| Compound | Symmetry | System | Method | Remark | Result |
|---|---|---|---|---|---|
| AgBaSi | #71 | neutral silicon antisite on the silver site ($\mathrm{Si_{Ag}}$), 24-site supercell | r2SCAN+SOC | - | electronic DOS in a window of about ±0.4 eV centered on the Fermi energy 0.551 states/eV per atom |
| Sn$_2$Pd$_6$Te | #189 | substitutional lead impurity at the palladium site ($\mathrm{Pb_{Pd}}$) (13-fold site), 1/18 substitution | r2SCAN+rVV10 | - | electronic DOS in a window of about ±0.4 eV centered on the Fermi energy 0.409 states/eV per atom |
| Ti3Fe2Al | P4/mmm | - | r2SCAN | doubtful: a missing or small moment may come from starting with too little spin, or none | electronic DOS in a window of about ±0.4 eV centered on the Fermi energy 0.745 states/eV per atom |
| CsCl-type CoSi | Pm-3m | W substituting for Co, 3.7% W | PBEsol | - | electronic DOS in a window of about ±0.4 eV centered on the Fermi energy 0.697 states/eV per atom; spin polarization near the Fermi level -23.07 %; total spin magnetic moment of the cell 9.724 μB; largest on-site spin moment 0.399 μB |
| Ti5InBi2 | C2/c | neutral In-on-Bi antisite, 32-atom cell | r2SCAN | - | electronic DOS in a window of about ±0.4 eV centered on the Fermi energy 0.926 states/eV per atom |
| Ir$_7$Ti | #225 | - | r2SCAN | - | electronic DOS in a window of about ±0.4 eV centered on the Fermi energy 0.708 states/eV per atom |
| PtIr$_2$ | #63 | - | r2SCAN | - | electronic DOS in a window of about ±0.4 eV centered on the Fermi energy 1.135 states/eV per atom |
| W$_2$Re$_3$Ta$_2$ | #8 | - | AM05 | - | electronic DOS in a window of about ±0.4 eV centered on the Fermi energy 0.608 states/eV per atom |
| AuLa$_2$Ge | #11 | neutral gold antisite on the germanium site ($\mathrm{Au_{Ge}}$), 32-site supercell | HSE12s | - | electronic DOS in a window of about ±0.4 eV centered on the Fermi energy 0.804 states/eV per atom |
| Nb$_3$ZrN$_4$ | #187 | substitutional fluorine impurity at the nitrogen site ($\mathrm{F_{N}}$) (next to 6 Nb), 1/16 substitution | r2SCAN+SOC | - | electronic DOS in a window of about ±0.4 eV centered on the Fermi energy 0.311 states/eV per atom |
| Ga$_3$Pt$_4$CaSr$_2$ | #21 | - | PBEsol | - | electronic DOS in a window of about ±0.4 eV centered on the Fermi energy 0.478 states/eV per atom |
| AlZn$_3$Ca | #107 | - | r2SCAN | - | electronic DOS in a window of about ±0.4 eV centered on the Fermi energy 0.394 states/eV per atom |
| InNi$_4$Zr | #216 | substitutional gold impurity at the nickel site ($\mathrm{Au_{Ni}}$), 1/16 substitution | HSE06 | - | electronic DOS in a window of about ±0.4 eV centered on the Fermi energy 0.593 states/eV per atom |
| BaAu11Zn | C2/m | In substituting for Au (next to 8 Au and 2 Zn), 9.09% In | r2SCAN | - | electronic DOS in a window of about ±0.4 eV centered on the Fermi energy 0.240 states/eV per atom |
| AlTa$_2$C MAX phase | - | substitutional nickel impurity at the aluminum site ($\mathrm{Ni_{Al}}$), 1/8 substitution | r2SCAN | - | electronic DOS in a window of about ±0.4 eV centered on the Fermi energy 0.367 states/eV per atom |
| SnIn$_9$Mg$_2$ | #123 | substitutional calcium impurity at the magnesium site ($\mathrm{Ca_{Mg}}$), 1/4 substitution | optPBE-vdW | - | electronic DOS in a window of about ±0.4 eV centered on the Fermi energy 0.450 states/eV per atom |
| Sc$_4$BBi$_2$ | #139 | substitutional tin impurity at the bismuth site ($\mathrm{Sn_{Bi}}$), 1/10 substitution | N12 | - | electronic DOS in a window of about ±0.4 eV centered on the Fermi energy 0.598 states/eV per atom |
| A15 IrTi$_3$ | #223 | substitutional antimony impurity at the titanium site ($\mathrm{Sb_{Ti}}$), 1/24 substitution | r2SCAN | - | electronic DOS in a window of about ±0.4 eV centered on the Fermi energy 1.168 states/eV per atom |
| Al$_7$Ti$_3$ | #2 | substitutional indium impurity at the aluminum site ($\mathrm{In_{Al}}$) (site 3 of 4), 1/21 substitution | HSEsol | - | electronic DOS in a window of about ±0.4 eV centered on the Fermi energy 0.344 states/eV per atom |
| Ir$_3$Mo | #194 | substitutional silver impurity at the iridium site ($\mathrm{Ag_{Ir}}$), 1/18 substitution | r2SCAN+SOC | - | electronic DOS in a window of about ±0.4 eV centered on the Fermi energy 0.651 states/eV per atom |
| Pt$_3$CoFe$_4$ | #12 | substitutional palladium impurity at the platinum site ($\mathrm{Pd_{Pt}}$) (next to 4 Co and 8 Fe), 1/12 substitution | BEEF-vdW | - | electronic DOS in a window of about ±0.4 eV centered on the Fermi energy 0.878 states/eV per atom; spin polarization near the Fermi level -57.23 %; total spin magnetic moment of the cell 56.59 μB; largest on-site spin moment 2.922 μB |
| BiAuCa | #36 | substitutional lead impurity at the gold site ($\mathrm{Pb_{Au}}$), 1/8 substitution | r2SCAN | - | electronic DOS in a window of about ±0.4 eV centered on the Fermi energy 0.286 states/eV per atom |
| PdIrMg$_4$Ge$_2$ | #187 | neutral missing germanium atom ($\mathrm{v_{Ge}}$) (next to 3 Ir), 32-site supercell | PBEsol | - | electronic DOS in a window of about ±0.4 eV centered on the Fermi energy 0.318 states/eV per atom |
| Fe$_2$TiSr$_3$O$_9$ | #164 | neutral missing strontium atom ($\mathrm{v_{Sr}}$) (site 2 of 2), 45-site supercell | r2SCAN+rVV10 | - | electronic DOS in a window of about ±0.4 eV centered on the Fermi energy 0.126 states/eV per atom; spin polarization near the Fermi level 13.28 %; total spin magnetic moment of the cell 22 μB; largest on-site spin moment 3.724 μB |